Computed values

According to r2SCAN+rVV10 with HSE06 band edges, single-layer α-In2Se3 (octahedral In down) supported on Ti(11-20) (remark: the sheet didn't stay whole; this method failed a lab check: a barrier's change between two contacts, against spectra) has an Ec − EF at the interface of -0.150 eV and an EF − Ev at the interface of 1.69 eV.
According to r2SCAN+rVV10 with HSE06 band edges, cubic ScPt(110)/cubic RbCaF3(100) (remark: this method failed a lab check: a barrier's change between two metals on one substrate) has an Ec − EF at the interface of 1.53 eV and an EF − Ev at the interface of 7.19 eV.
According to r2SCAN+rVV10 with HSE06 band edges, cubic Au(110)/orthorhombic BiInO3(010), coincidence cell 2 (remark: this method failed a lab check: a barrier's change between two metals on one substrate) has an Ec − EF at the interface of 1.90 eV and an EF − Ev at the interface of 1.93 eV.
According to r2SCAN+rVV10 with HSE06 band edges, Pnma NiGe(011) on P3121 Se(10-10) (remark: this method failed a lab check: a barrier's change between two metals on one substrate) has an Ec − EF at the interface of 1.15 eV and an EF − Ev at the interface of 0.424 eV.
At the r2SCAN+rVV10 with HSE06 band edges level, trigonal Zr5Te6(10-10)/hexagonal YCuO2(10-10) (remark: this method failed a lab check: a barrier's change between two metals on one substrate) shows an Ec − EF at the interface of 1.33 eV and an EF − Ev at the interface of 2.60 eV.
According to r2SCAN+rVV10 with HSE06 band edges, cubic Cu(111)/cubic GeTe(100) (remark: this method failed a lab check: a barrier's change between two metals on one substrate) has an Ec − EF at the interface of 0.315 eV and an EF − Ev at the interface of -0.0332 eV.
According to r2SCAN+rVV10 with HSE06 band edges, single-layer SnO supported on Sb(0001) (remark: this method failed a lab check: a barrier's change between two contacts, against spectra) has an Ec − EF at the interface of 1.78 eV and an EF − Ev at the interface of 2.21 eV.
At the r2SCAN+rVV10 with HSE06 band edges level, a film of CuZn(110) on SiO2(0001) (quartz type) shows an Ec − EF at the interface of 2.68 eV.
At the r2SCAN+rVV10 with HSE06 band edges level, hexagonal Sr(0001)/tetragonal Ba4As2O(001) (remark: this method failed a lab check: a barrier's change between two metals on one substrate) shows an Ec − EF at the interface of -0.294 eV and an EF − Ev at the interface of 1.43 eV.
At the r2SCAN+rVV10 with HSE06 band edges level, cubic Pd(100)/SnSe(010) [Cmcm] (remark: this method failed a lab check: a barrier's change between two metals on one substrate) shows an Ec − EF at the interface of -0.00628 eV and an EF − Ev at the interface of 0.496 eV.
At the r2SCAN+rVV10 with HSE06 band edges level, cubic NbN(100)/cubic MgO(100), coincidence cell 2 (remark: this method failed a lab check: a barrier's change between two metals on one substrate) shows an Ec − EF at the interface of 2.01 eV and an EF − Ev at the interface of 4.68 eV.
At the r2SCAN+rVV10 with HSE06 band edges level, orthorhombic PtSi(011)/trigonal B2O3(01-11) (remark: this method failed a lab check: a barrier's change between two metals on one substrate) shows an Ec − EF at the interface of 2.94 eV and an EF − Ev at the interface of 5.57 eV.
According to r2SCAN+rVV10 with HSE06 band edges, a film of Nb(110) on β-YF3-type YF3(001) has an Ec − EF at the interface of 3.34 eV.
At the r2SCAN+rVV10 with HSE06 band edges level, hexagonal PtSn(10-11)/tetragonal InGaSb2(001) [zincblende (100)] (remark: this method failed a lab check: a barrier's change between two metals on one substrate) shows an Ec − EF at the interface of -0.00786 eV and an EF − Ev at the interface of 0.120 eV.
At the r2SCAN+rVV10 with HSE06 band edges level, hexagonal Ti5Si3(10-10)/orthorhombic Ba3GeO(010) (remark: this method failed a lab check: a barrier's change between two metals on one substrate) shows an Ec − EF at the interface of 0.519 eV and an EF − Ev at the interface of 0.0610 eV.
According to r2SCAN+rVV10 with HSE06 band edges, Ir(111) on LaScO3(100) (orthorhombic perovskite structure) has an Ec − EF at the interface of 3.16 eV.